(111)-stacked superlattice of perovskite-structured SrTiO3 and SrZrO3, 1 and 1 cation planes in turn, stress-free, space group P21/c | r2SCAN+rVV10 (remark: not checked against measurements) | mean bond distance around Sr 2.727 Å | shortest bond distance involving strontium 2.540 Å | ECoN(Sr) 9.7 | largest Sr displacement magnitude u_max from ideal positions 0.09 Å | mean bond distance around Zr 2.083 Å | shortest bond distance involving zirconium 2.082 Å
beta-Si3N4, Mg_{Si}-H_{i} associate, charge 0, spin 1/2, about Cs symmetry, nucleus: Si with 4 N at 1.71 to 1.73 Å, 1.73 Å from the atom with the most spin | PBEsol on HSE06 geometries (remark: the isotropic part lacks core polarization) | ²⁹Si isotropic hyperfine coupling constant 17.2 MHz | axial spin-dipolar term b of the ²⁹Si A-tensor (A∥ = a_iso + 2b) 0.45 MHz
attack of two HF molecules in water that cleaves the Ti–O bond of Ti(OH)3-OTi(OH)3 (a molecular model of TiO2), 3 further explicit waters, etchant at 1 mol/L, its parts already together, a path on which the metal first binds the new group | LC-ωPBE-D3(BJ)/SMD//B3LYP-D4 (remark: this method missed its lab check; includes the metal's uptake of water; the metal may hold too few waters; forms with a further bridge, which can be much lower, were left out) | relative Gibbs energy of the pre-reactive complex (25 °C, separated reactants as zero) 2.8 kJ mol⁻¹ | ΔG of TS1 for Ti-F bond formation at 25 °C with respect to the separate reactants 26.2 kJ mol⁻¹ | Gibbs free energy of the first intermediate (bond intact, new non-water ligand on the metal) relative to the separated reactants at 25 °C 19.7 kJ mol⁻¹ | relative Gibbs energy of TS2 (2 H transfers, 25 °C, separated reactants = 0) 20.6 kJ mol⁻¹ | G(INT2) − G(separated reactants) at 25 °C (bond intact, new non-aqua ligand on the metal) -25.8 kJ mol⁻¹ | ΔG of TS3 vs. separated reactants (Ti-F bond forming, 2 H transfers, 25 °C) -0.4 kJ mol⁻¹
α-SnO (P4/nmm), vacancy of Sn, charge -2 | r2SCAN meta-GGA (remark: such values missed their lab check, which had only other elements) | mean initial-state Sn 3d binding energy shift of 4 atoms at 3.5 Å from the defect centre, relative to the pristine crystal -0.62 eV | mean initial-state Sn 3d binding energy shift of 2 atoms at 3.7 Å from the defect centre, relative to the pristine crystal -0.56 eV | initial-state ΔEB(Sn 3d) w.r.t. perfect crystal (avg. of 2 atoms at r = 3.8 Å from defect center, lower-valued of 2 site types at this r) -0.55 eV | Sn 3d BE(defective) − BE(pristine), initial state only, 4-atom mean for the higher-valued of 2 kinds of site at 3.8 Å from the defect centre -0.24 eV
H2S on am-SiO2 with a surface Si-CH3 concentration of 4.1×10¹⁴ cm⁻², coverage 0.69 per nm², intact | RPA+rSE@PBEsol//r2SCAN+rVV10 (remark: not checked against measurements; one small patch, and a learned potential made the glass) | energy of adsorption, negative when adsorption is favorable -0.35 eV
Σ3 (112)[1-10] symmetric tilt CSL boundary in CsCl-type RuAl with Ru substituted by P, one solute atom per 0.87 nm² | DFT (PBEsol) (remark: not checked against measurements) | E_seg,min (from a substitutional site in bulk RuAl, negative if bound) -1.07 eV
AlCl3 adsorbate on a hydroxylated monoclinic ZrO2(-111) surface with a bridging OH coverage of 4.5 per nm², coverage 0.75 per nm², intact | RPA+rSE@PBEsol//r2SCAN+rVV10 (remark: not checked against measurements; counts from the monomer, though the vapour can be largely dimers; a bond of the surface opens) | energy of adsorption, negative when adsorption is favorable -3.42 eV
stack of amorphous Al2O3 on β-Ga2O3(-201), interface 2 | HSE06 hybrid DFT (remark: one small model of the interface; this method missed its lab check) | valence band offset (VBM of β-Ga2O3 less that of amorphous Al2O3) -0.71 eV | conduction band offset (CBM of amorphous Al2O3 less that of β-Ga2O3) 1.96 eV
bare Ru(0001) slab, p-toluidine adsorbed, 1.01 nm² cell | transition-state theory on r2SCAN+rVV10 | Arrhenius activation energy of molecular desorption at 250 °C 3.61 eV | log10 of the attempt frequency for molecular desorption in s⁻¹ at 250 °C 20.0 | log10 of the molecular desorption rate constant in s⁻¹ at 150 °C -23.0 | log10 of the molecular desorption rate constant in s⁻¹ at 250 °C -14.8 | log10 of the molecular desorption rate constant in s⁻¹ at 350 °C -9.2 | log10 of the molecular desorption rate constant in s⁻¹ at 450 °C -5.2
wurtzite AlN with 16.7% Zn and 16.7% Zr on the cation sublattice, (0001) film at -3% biaxial strain, one quasi-random Al32Zn8Zr8N48 cell, single domain | r2SCAN+rVV10 | frozen-ion piezoelectric stress coefficient e33 -0.80 C/m² | internal-relaxation part of the piezoelectric stress coefficient e33 2.19 C/m² | C33 at fixed internal atomic coordinates 459 GPa
SiHI2* dissociation to SiI2* + H* on the NiSi(111) surface exposing both Ni and Si | rev-vdW-DF2 (remark: not checked against measurements; the surface itself rearranges; a bond is so stretched that an adsorbate may be little more than its pieces) | reaction energy for separately adsorbed reactants and products -0.67 eV
AlMe3 adsorbed on hydroxylated wurtzite ZnO(0001), with 5.6 bridging OH per nm², coverage 0.92 per nm², intact | RPA@PBEsol//r2SCAN+rVV10 (remark: not checked against measurements; partly dissociated, with a bond stretched by over 18%; the slab has an unscreened polarization field; counts from the monomer, though the vapour can be largely dimers; at best metastable, as a reacted form is lower in r2SCAN+rVV10; a bond of the surface opens) | energy of adsorption, negative when adsorption is favorable -1.72 eV
(0001)-oriented WZ AlN between two shorted SrIrO3(001) electrodes terminated by SrO planes, 8 cation planes thick, cubic perovskite SrIrO3 strained to fit the film, abrupt single-domain model, planes counted from the interface that the polarization points away from | r2SCAN+rVV10 (remark: not checked against measurements; an electrode reconstructed) | polar cation–anion off-centring along the film normal in cation layer 1 0.52 Å | polar cation–anion off-centring along the film normal in cation layer 2 0.52 Å | polar cation–anion off-centring along the film normal in cation layer 3 0.54 Å | polar cation–anion off-centring along the film normal in cation layer 4 0.54 Å | polar cation–anion off-centring along the film normal in cation layer 5 0.54 Å | polar cation–anion off-centring along the film normal in cation layer 6 0.54 Å
bare Co(0001) slab, tetrakis(dimethylamido)zirconium adsorbed, 0.84 nm² cell | transition-state theory on r2SCAN+rVV10 (remark: crowded by its periodic images) | Arrhenius activation energy of molecular desorption at 250 °C 2.69 eV | log10 of the attempt frequency for molecular desorption in s⁻¹ at 250 °C 23.0 | log10 of the molecular desorption rate constant in s⁻¹ at 150 °C -9.0 | log10 of the molecular desorption rate constant in s⁻¹ at 250 °C -2.9 | log10 of the molecular desorption rate constant in s⁻¹ at 350 °C 1.2 | log10 of the molecular desorption rate constant in s⁻¹ at 450 °C 4.2
SiCl2F adsorbed on Si-terminated Mo3Si(110) | rev-vdW-DF2 (remark: this method missed its lab check) | formation energy w.r.t. HF(g) + SiH4(g) + HCl(g) + H2(g) -4.09 eV
dissociative electron capture by gaseous PtOF2 to give PtF2 + O⁻ | r2SCAN-D4//ωB97X-D3(BJ) (remark: not checked against measurements) | thermochemical threshold Eth(0 K) 1.39 eV